Calculated properties

The In-Bi pair (In_Ge–Bi_Ge) in Ge-I (in its lowest form at each charge) was studied in DD-r2SCAN, where its minimum principal component of the elastic dipole tensor for q = 0 (positive = expansive) equals 11.6 eV, its second-largest principal component of the elastic dipole tensor for charge state 0 (positive if the defect expands the lattice) equals 12.8 eV and its maximum eigenvalue of the elastic dipole tensor Pij for q = 0 (positive = expansive) equals 12.8 eV. A surface Ta atom (bonded to 10 Ta, and to O of the adsorbate; 0.1 Å above the adsorbate-free surface's top heavy atom) beside reacted AlMe2(OiPr) (split into C5H12AlO (on Ta) and H (on Ta)) on bare Ta(110) (coverage 0.81 per nm²) was studied in r2SCAN+rVV10 (remark: other products may be lower), where its d_min(Ta–Ta) equals 2.79 angstrom, its largest bond length d(Ta–Ta) equals 3.40 angstrom and its Ta–O(ads) bond length equals 2.24 angstrom. Within PBEsol + Landauer transport, the Cu-doped Σ5 (001) twist grain boundary of fcc Al (substituting for Al, 1.25 solute atoms per nm²) (remark: the same calculation in r2SCAN missed its lab check on pure metals' clean boundaries; the solute changed the boundary's structure; may not be converged) is found to have a ΔγGB (specific resistance change from the clean GB) of 0.006 fΩ m², a specific resistance of 0.228 fΩ m², an electron reflection coefficient R (mean) of 26.0 % and an area-normalised Landauer conductance, G/A of 1.140 ×10¹⁵ S/m². Within r2SCAN, the Ti-F pair (Ti_Hf–F_O) in baddeleyite-type HfO2 (on the O site with 3 Hf neighbours at a mean 2.08 Å, net spin 0 μB at charge +1 and 1 μB at charge 0, in a metastable form at charge 0) (remark: the host also self-traps holes; such barriers missed their lab check, and real ones can be far lower) is found to have a ΔEb for hole capture, q = 0 (classical, from potential energy curves along the configuration coordinate) of 1.20 eV and a Marcus barrier for valence-band hole capture by the 0 charge state of 1.01 eV. Within RPBE ΔSCF on r2SCAN+rVV10 geometries, a C atom (bonded to 3 C and Ru) of intact adsorbed Ru(EtCp)2 on adsorbate-free Rh(111) (coverage 1.01 per nm²) (remark: not checked against measurements; partly dissociated, with a bond stretched by over 18%; a charge-transfer final state, so the main line may lie higher) is found to have a core-level C 1s binding-energy shift (relative to C bonded to 3 C and Ru in gaseous Ru(EtCp)2, after adding the adsorbate-free surface's work function) of -0.24 eV. the product complex of the gas-phase protolysis NbCp(CO)4 + HCOOH → Nb(HCOO)(CO)4 + CpH (singlet) was studied in PW6B95-D3(BJ)//ωB97X-D3(BJ) (remark: not checked against measurements), where its ΔH(298 K) relative to separated reactants equals 92.5 kJ mol⁻¹. Within RPBE//rev-vdW-DF2, the reaction TiCpCl3* → Ti(cyclo[CCHCHCHCH])Cl3* + H* on Al-terminated Al3Ti(110) precovered with 7.1 CH3 per nm² (1.4 nm² cell) (remark: an adsorbed state may be short-lived; the layer has a lower arrangement that the search missed; the search may have missed a lower arrangement of the layer; the layer is metastable; the reactant is unbound in this method, so this means little) is found to have an ETS − EIS, with the adsorbed reactant as initial state of 3.93 eV. Within r2SCAN+rVV10, the reaction O-H* + NiCp2 → O-Ni(C5H5)* + CpH (first ligand exchange) on hydroxyl-covered α-Al2O3(0001) surface bearing 15.3 bridging OH groups nm⁻² (1.37 nm² cell) is found to have a bond distance of the new Ni-O bond in the product state of 2.02 angstrom. Within r2SCAN, an In dopant on a Si site (In_Si) in Mo3Si (Pm-3n) (remark: not checked against measurements) is found to have a dissolution energy of In with elemental bulk In and Si as reference states of 2.11 eV. Within rev-vdW-DF2, Zn(C2H5)2 adsorbed on Ir(111) already carrying 6.8 Cl adatoms per square nanometre (1.03 nm² cell) (remark: an adsorbed state may be short-lived; it may split as it lands) is found to have a shortest Zn-Ir distance (adsorbate Zn, surface Ir) of 2.57 angstrom, a longest intra-adsorbate Zn-C bond length of 2.08 angstrom and an adsorbate C–C bond length of 1.51 angstrom. An N atom (in H3N2; bonded to 2 H and N; accepting an H bond from O, donating an H bond to O) of the adsorbed product of the step OH* + N2H4 → NHNH2* + H2O on SnO2(110) (rutile), hydroxylated, with 4.7 terminal OH/nm² and 4.7 bridging OH/nm² (coverage 0.78 per nm²) was studied in PBEsol ΔSCF on r2SCAN+rVV10 geometries (remark: not checked against measurements; the product may have lower forms), where its N 1s core-electron binding energy shift (ΔCEBE) relative to N bound to 2 H and N in an isolated N2H4 molecule equals -0.36 eV. P substituting for Si at the coincidence interface of Pnma NiSi(010) with Ta-terminated WC-type TaN(0001) (one solute atom per 1.42 nm², matched at 5:19 surface cells, rotated by 7.4°, TaN strained by 3.5% and -3%) was studied in r2SCAN (remark: this method missed its lab check; an idealized interface, with no sites tried inside the TaN; the host has moments that may be an artifact; the conductor would break within itself first), where its Rice-Wang strengthening energy per solute atom (positive = strengthening, negative = embrittling), solute remaining on the TaN surface equals -0.67 eV and its ΔW_sep/A, solute on the TaN fracture surface equals -0.08 J/m2.